DFT results

[r²SCAN] Nb14AlSn [P4/mmm]: ⟨V_Bader⟩(Nb) = 17.9 Å^3, ⟨V_Bader⟩(Al) = 16.5 Å^3, ⟨V_Bader⟩(Sn) = 22.9 Å^3
[r²SCAN] LaIrSi [P21/c, No. 14]: ⟨V_Bader⟩(La) = 21.9 Å^3, ⟨V_Bader⟩(Ir) = 26.7 Å^3, ⟨V_Bader⟩(Si) = 16.7 Å^3
[r²SCAN] CuAu [Pm-3m]: ⟨V_Bader⟩(Cu) = 10.8 Å^3, ⟨V_Bader⟩(Au) = 18.2 Å^3
[r2SCAN+rVV10] BaInBi2 [C2/c, No. 15]: ⟨V_Bader⟩(Ba) = 30.2 Å^3, ⟨V_Bader⟩(In) = 27.7 Å^3, ⟨V_Bader⟩(Bi) = 41.5 Å^3
[r²SCAN] ScAl8 [I4/mmm]: ⟨V_Bader⟩(Sc) = 11.7 Å^3, ⟨V_Bader⟩(Al) = 17.4 Å^3
[r²SCAN] BaFe2Al3 [Cmcm, No. 63]: ⟨V_Bader⟩(Ba) = 26.7 Å^3, ⟨V_Bader⟩(Fe) = 20.9 Å^3, ⟨V_Bader⟩(Al) = 16.2 Å^3
[r²SCAN] MnSn [P6/mmm, No. 191]: ⟨V_Bader⟩(Mn) = 13.7 Å^3, ⟨V_Bader⟩(Sn) = 26.5 Å^3
[r2SCAN+rVV10] Cs2ReI6 [Fm-3m, No. 225]: ⟨V_Bader⟩(Cs) = 38.5 Å^3, ⟨V_Bader⟩(Re) = 17.3 Å^3, ⟨V_Bader⟩(I) = 45.9 Å^3
[r²SCAN] LaGdIn6 [P4/mmm, No. 123]: ⟨V_Bader⟩(La) = 23.6 Å^3, ⟨V_Bader⟩(Gd) = 19.8 Å^3, ⟨V_Bader⟩(In) = 27.4 Å^3
[r²SCAN] Cu5Zn2Ge [I4/mmm, No. 139]: ⟨V_Bader⟩(Cu) = 12.0 Å^3, ⟨V_Bader⟩(Zn) = 12.3 Å^3, ⟨V_Bader⟩(Ge) = 14.9 Å^3
[r²SCAN] SmPdAs [P63mc]: ⟨V_Bader⟩(Sm) = 18.2 Å^3, ⟨V_Bader⟩(Pd) = 21.0 Å^3, ⟨V_Bader⟩(As) = 23.1 Å^3
[r²SCAN] Y3Ir2Ga2 [Pbcm, No. 57]: ⟨V_Bader⟩(Y) = 16.2 Å^3, ⟨V_Bader⟩(Ir) = 27.9 Å^3, ⟨V_Bader⟩(Ga) = 21.4 Å^3
[r2SCAN+U] NiIrTeO6 [P-31c, No. 163]: ⟨V_Bader⟩(Ni) = 9.4 Å^3, ⟨V_Bader⟩(Ir) = 12.1 Å^3, ⟨V_Bader⟩(Te) = 9.0 Å^3, ⟨V_Bader⟩(O) = 11.5 Å^3
[r²SCAN] La2Ir4AlGe3 [P-4m2, No. 115]: ⟨V_Bader⟩(La) = 20.1 Å^3, ⟨V_Bader⟩(Ir) = 23.8 Å^3, ⟨V_Bader⟩(Al) = 6.8 Å^3, ⟨V_Bader⟩(Ge) = 14.8 Å^3
[r2SCAN+rVV10] In3PTe3 [Pmn21, No. 31]: ⟨V_Bader⟩(In) = 23.6 Å^3, ⟨V_Bader⟩(P) = 30.6 Å^3, ⟨V_Bader⟩(Te) = 42.4 Å^3
[r2SCAN+rVV10] Cs2PbAt2Cl2 [I4/mmm, No. 139]: ⟨V_Bader⟩(Cs) = 40.9 Å^3, ⟨V_Bader⟩(Pb) = 24.3 Å^3, ⟨V_Bader⟩(At) = 65.3 Å^3, ⟨V_Bader⟩(Cl) = 33.1 Å^3